Computed values

Within ωB97M-V without VV10//ωB97X-D3(BJ), gaseous ZnPh (name: phenylzinc) (remark: not checked against measurements) is found to have an average static electronic dipole polarizability of 16.3 Å³.

Within optB88-vdW//r2SCAN+rVV10, the reaction AcOH → OAc* + H* (by O-H scission; AcOH = acetic acid) on bare Ru(0001) (1.01 nm² cell) (remark: not checked against measurements) is found to have an annealed-surface reaction energy, separated reactants to adsorbed products of -1.94 eV.

Within ωB97M-V/SMD//B3LYP-D4, the first transition state in the aqueous cleavage of the Si-N bond of SiH2(NH2)-NHSiH3 (a cluster model of hydrogen-rich nitride or polysilazane) by water (3 further explicit waters, in pure water, associative path; at this point: Si-O forms) is found to have a Wiberg bond index of the Si–N bond to the leaving group of 0.88, a q_IAO(central Si) of 1.24 e, a net atomic charge of the leaving N from IAO population analysis of -1.17 e and a Wiberg index for the partially formed Si-O bond of 0.09.

An F atom (bonded to 2 W of the surface; one of 2 alike) of reacted hexafluorobutadiene (split into 3 × F (on W) and C4F3 (on W)) on pristine W(110) (coverage 0.88 per nm²) was studied in r2SCAN ΔSCF on r2SCAN+rVV10 geometries (remark: its lab check passed, but had no case like this; other products may be lower), where its BE(F 1s) relative to the Fermi edge with single-line experimental calibration equals 684.13 eV.

Within GGA-PBEsol, KCu2Se2 (I4/mmm) (r2SCAN structure) is found to have a G/A (ballistic) across (001) of 0.130 ×10¹⁵ S/m², a G/A (ballistic) across (100) of 0.376 ×10¹⁵ S/m², a G/A (ballistic) across (110) of 0.379 ×10¹⁵ S/m², a G/A (ballistic) across (101) of 0.366 ×10¹⁵ S/m² and a G/A (ballistic) across (111) of 0.373 ×10¹⁵ S/m².

Within rev-vdW-DF2, CH3CC adsorbed on Cu(111) is found to have a minimum bond length from adsorbed-species carbon to surface copper of 1.99 Å, a r_max(C–C), adsorbate-internal bonds of 1.45 Å and a r(C–H) within the adsorbate of 1.10 Å.

Within rev-vdW-DF2//r2SCAN+rVV10, H2O adsorbed on a full inhibitor layer of trimethoxy(propyl)silane (bound by Si(nPr)(OMe)3 + H* → SiC5H13O2* + CH4O; 2.5 per nm²) on OH-terminated amorphous HfO2 (6.7 OH nm⁻²) (1.19 nm² cell) (remark: r2SCAN+rVV10 missed its lab check on layers' densities and losses; one patch of a glass that a learned potential made) is found to have a molecular adsorption energy (negative if bound) of -0.56 eV.

Within r2SCAN+rVV10, a freestanding ZrO2 membrane with (100) faces and 6 cation layers, derived from the tetragonal P42/nmc polymorph (indexed on a 3.6 × 3.6 × 5.2 Å cell, bare) (remark: not checked against measurements) is found to have an E(parent bulk) − E(monoclinic P21/c bulk) of 60.9 meV per cation.

The band of the Si-H stretch of SiH bonded to three Si (one mode per cell) at the reacting site after the step H2Se(g) → SeH* + H* (at the two atoms of one dimer (bare Si and bare Si)) on otherwise Cl-covered Si(001)-2×1 (2.4 nm² cell) was studied in r2SCAN+rVV10 (remark: the product may have lower forms), where its mean length of the bonds involved in the stretch equals 1.488 Å and its Cartesian IFC between the bonded atoms in the bond direction equals 16.6 eV/Å².

ZrO2 (polar orthorhombic Pca2₁) doped with Sr on 3.12% of the cation sublattice and charge-balanced by vacancies on 1.56% of O sites ((001) film at 0% biaxial strain, one quasi-random Zr31SrO63 cell) was studied in HSE06 on r2SCAN+rVV10 geometries (remark: not checked against measurements), where its theoretical band-gap energy (counting any defect levels) equals 5.07 eV.

A C atom (bonded to 3 C and Ru; C-C 1.45 to 1.51 Å, C-Ru 2.29 Å) of intact adsorbed Ru(EtCp)2 on bare Rh(111) (coverage 1.01 per nm²) was studied in PBEsol ΔSCF on r2SCAN+rVV10 geometries (remark: its lab check passed, but had no case like this; partly dissociated, with a bond stretched by over 18%), where its BE(C 1s) relative to the Fermi edge with single-line experimental calibration equals 284.13 eV.

The reaction Al-O-H* + Hf(NMe2)4 → Al-O-Hf(NMe2)3* + HNMe2 (next cycle's ligand exchange; following O-H* + AlMe3 → O-AlMe2* + CH4 and then O-AlMe2* + H2O → O-AlMe(OH)* + CH4 and then O-AlMe(OH)* + H2O → O-Al(OH)2* + CH4; the grafted Al is bonded to one O and one OH of the surface) on low-cristobalite SiO2(101) with 4.9 single silanol groups per square nanometre (1.63 nm² cell) was studied in transition-state theory on rev-vdW-DF2//r2SCAN+rVV10 (remark: r2SCAN+rVV10 missed its lab check on barriers; a barrierless path may exist; a higher saddle may lie on the way; a lower path may exist; other bonds change too; the products lie above the transition state), where its base-10 logarithm of the rate constant (s⁻¹) at 100 °C, with the adsorbed state as the initial state equals 5.7, its base-10 logarithm of the rate constant (s⁻¹) at 200 °C, with the adsorbed state as the initial state equals 7.2, its base-10 logarithm of the rate constant (s⁻¹) at 300 °C, with the adsorbed state as the initial state equals 8.2 and its base-10 logarithm of the rate constant (s⁻¹) at 400 °C, with the adsorbed state as the initial state equals 8.9.

Within DD-PBE0, interstitial oxygen in amorphous gallium zinc oxide (Ga:Zn = 2:1) (at a site where it rests at charge 0 as a peroxide ion, with O bonded to Ga at 1.89 Å, Ga at 2.00 Å, Zn at 2.45 Å, and O bonded to Zn at 1.97 Å, Ga at 2.07 Å) (remark: a learned potential made the glass; not checked against measurements, and a related check on crystals missed; one site in one model) is found to have a (0/2-) charge transition level below the CBM of 1.99 eV and a (0/2-) charge transition level above the VBM of 2.64 eV.

the polar dissociation of an isolated CF3CH2I molecule by electron impact to isomerized CF3CH2⁺ and I⁻ (parent molecule: 1,1,1-trifluoro-2-iodoethane) was studied in ωB97M-V//ωB97X-D3(BJ) (remark: not checked against measurements), where its reaction threshold energy from thermochemistry at 0 K equals 8.21 eV.

Within rev-vdW-DF2, BuSH adsorbed on bare β-Mo2N(001) (coverage 0.69 per nm², reacted: split into C4H9S (on Mo) and H (on Mo), 1 S-H bond opened) (remark: the same calculation in r2SCAN+rVV10 missed its lab check; the surface is metastable, as it has a lower form; other products may be lower) is found to have an energy of reactive adsorption from the gas phase, negative for exothermic adsorption of -2.96 eV.

Within RPBE on rescaled r2SCAN geometries, an additional C atom in a-TaN (in one cell, at the highest saddle of the easiest endless path, with nearby atoms N 1.87, Ta 2.04, Ta 2.05, Ta 2.20 Å away, without zero-point energy) (remark: not checked against measurements; a most stable site has a host atom moved to another place, and a lower one may have been missed; for H in metallic glasses such barriers are mostly above the measured ones; a learned potential made the glass) is found to have a diffusivity activation energy (Ea) of 3.66 eV.